DFT results

With DFT-PBEsol, we obtain for the (110) surface of molybdenum carbide Mo6C5 (C2/m) (film 13.2 angstroms in thickness) a density of states N(E) averaged over approximately E_F ± 0.2 eV of 0.439 states/eV per atom. With DFT-PBE, we obtain for the (100) surface of titanium molybdenum nitride TiMoN (I-4m2) (film 8.5 angstroms in thickness) a density of states N(E) averaged over approximately E_F ± 0.2 eV of 0.748 states/eV per atom. With BLYP, we obtain for the (11-20) surface of titanium sulfide TiS (P-6m2) (film 9.8 angstroms in thickness) a density of states N(E) averaged over approximately E_F ± 0.2 eV of 0.816 states/eV per atom. With DFT-PBE, we obtain for the barium palladium oxide Ba2PdO3 (Immm) (remark: doubtful) a density of states N(E) averaged over approximately E_F ± 0.2 eV of 0.157 states/eV per atom. With DFT-PBE, we obtain for the (100) surface of V-Co-Ag compound VCoAg (Imm2) (film 4.4 angstroms in thickness) (remark: doubtful) a density of states N(E) averaged over approximately E_F ± 0.2 eV of 1.284 states/eV per atom. With DFT-PBE, we obtain for the (100) surface of Ir-Rh-Sn compound IrRh2Sn (I4/mmm) (film 5.9 angstroms in thickness) a density of states N(E) averaged over approximately E_F ± 0.2 eV of 0.899 states/eV per atom. With DFT-r2SCAN, we obtain for the (110) surface of TiCo2Hg (Fm-3m) (4.3 Å film) a density of states N(E) averaged over approximately E_F ± 0.2 eV of 0.933 states/eV per atom. Calculations on the titanium tin selenide TiSnSe4 (P2/m) with DFT (LDA) yield a density of states N(E) averaged over approximately E_F ± 0.2 eV of 0.310 states/eV per atom.